Computed values

rhombohedral CsGeCl3 (R3m), -0.75% biaxial strain in the (0001) plane | PBE (remark: doubtful) | mean high-frequency relative permittivity: 3.753 | directionally averaged long-wavelength refractive index: 1.937
Hg6S2Se3Te (P3m1, no. 156) | r2SCAN | E_form: -0.20 eV per atom